Compound, Space group, System, expt., Functional, Result
Ba2Sr2NiCu4Ga, P21/m, "(001)-oriented surface, no spin", -, r²SCAN, specific surface energy 0.2 J/m2
Sr2ScO3F, P4/nmm, -, -, r²SCAN, V/N 15 Å^3/atom
TiV2Tc2, I4/mmm, (110) surface, -, r²SCAN, vacuum work function 4.6 eV
Nb2NiSeS4, Cmcm, -, -, r2SCAN+rVV10, net magnetization 0.0 Bohr magnetons per atom
La5Al4Br4, I4/mcm, -, -, r2SCAN+rVV10, formation energy per atom -1.3 eV/atom
Ta3Co4Be7B, Fm-3m, "(100) surface, no spin", -, r²SCAN, specific surface energy 2.9 J/m2
W7Ge, P4/mmm, -, -, r²SCAN, formation energy per atom 0.2 eV/atom
CoPd2, P4/nmm, -, -, r²SCAN, V/N 14 Å^3/atom
TlAsF6, R-3m, -, -, r²SCAN, V/N 16 Å^3/atom
ThGe2, Cmcm, -, -, r²SCAN, average energy of a set of vacancies 1.71 eV
B-type Lu2O3, -, -, Lu2O3 (Ia-3): bulk modulus 139 GPa (293 K), r²SCAN, K_0 171 GPa
Mg2CdAs2, Ibca, -, -, HSE06, theoretical direct band gap 1.42 eV; theoretical band gap with SOC 1.33 eV
Li3ScHfO5, Cm, neutral missing O atom (VO), -, r²SCAN, vacancy-induced Δμ_tot 0.00 Bohr magnetons
YCoGe2, Cmcm, "(110)-oriented surface, no spin", -, r²SCAN, specific surface energy 1.3 J/m2
CoSn3, Cmce, (100) surface, -, "BEEF-vdW, on RPBE's structures", H adsorption energy (BEEF-vdW) 0.38 eV; S adsorption energy (BEEF-vdW) -0.36 eV; hydrogen adsorption energy minus sulfur adsorption energy with the BEEF-vdW functional 0.74 eV
BiO(NO3), Pcca, "scheme: MBD-FI, parts: layers", -, the tool for HSE06 with many-body dispersion, exfoliation energy per unit area from dispersion-uncorrected HSE06 -5.6 meV/Å^2
WRe2Ni9, P63/mmc, -, -, r²SCAN, K_0 265 GPa
Ti3N2F2, R-3m, (0001)-oriented surface, -, r²SCAN, specific surface energy 0.0 J/m2
Zn4Fe2Al3Ta3N12, Pc, -, -, HSE06, theoretical direct band gap 2.38 eV; theoretical band gap with SOC 2.37 eV
Sr2SmSbO6, P21/c, -, Sr2SmSbO6 (tetragonal): density 6.26 g/cm³, r²SCAN, D_calc 6.21 g/cc; formation energy ΔE_cp relative to the most competing phases -42 meV atom⁻¹
SrCaN, C2/m, (40-1)-oriented surface, -, r2SCAN+rVV10, specific surface energy 0.7 J/m2
Ir2SbAsS2, P21, -, -, r2SCAN+rVV10, V/N 17 Å^3/atom
La5Ni2Si3, P63/m, -, -, r²SCAN, K_0 61 GPa
LuPd7, Fm-3m, (111) surface, -, r²SCAN, specific surface energy 1.5 J/m2